DFT results

HSE06 on r2SCAN geometries gives an O atom (bonded to 1 In and 3 Zn; 3.52 Å from the defect) at an O vacancy holding one H (charge +1; as H on metal; the missing O was bonded to 1 Ga and 2 Zn; nearest metals Zn at 2.1 Å, Ga at 2.2 Å, Zn at 2.5 Å, Zn at 3.3 Å and Ga at 3.8 Å) in amorphous InGaZnO4 of low density (5.53 g/cm³) (remark: such values missed their lab check; a learned potential made the glass; includes a lasting rearrangement of the glass) a quadrupole coupling C_Q of ¹⁷O of 1.78 MHz.